DFT results

r²SCAN+D3(BJ)-ATM gives Cs2Ag2Cd2Te3Se (C2, monoclinic) (remark: doubtful) a harmonic mean of the directional hole effective masses of 0.493 m0.
AM05 gives Ca2SrSn2O7 (I4/mmm) an electron effective mass m* of 0.35 m0.
SevenNet-0 (machine-learned potential) predicts that InScZnO4 (R3m, rhombohedral) has a bulk modulus K of 146 GPa.
PBEsol predicts that Sc2ZnSnO6 (R3, rhombohedral) (+1% uniaxial strain along [0001]) has a volume per atom of 12 A^3/atom.